When MoO₂I₂ adsorbed on Mo(321) with a precoverage of 12.6 NH nm⁻² (supercell area of 1.11 nm²) is calculated with rev-vdW-DF2 (remark: it may split as it lands), the shortest molybdenum-molybdenum bond from adsorbate to surface is 2.59 angstrom, the shortest I–Mo bond length between adsorbate and surface is 2.88 angstrom, the shortest O–Mo bond length between adsorbate and surface is 2.02 angstrom, the longest Mo-I bond length in the adsorbate is 2.86 angstrom and the longest Mo-O bond length in the adsorbate is 2.06 angstrom.